DFT results

## InTe, 2D slab
PBE0@PBE results
calculated direct gap E_g,dir: 2.588 eV

## Se3Cl2 [P21/c], -2.4% uniaxial strain along [100]
PBEsol+D3(BJ) results
calculated direct gap E_g,dir: 1.554 eV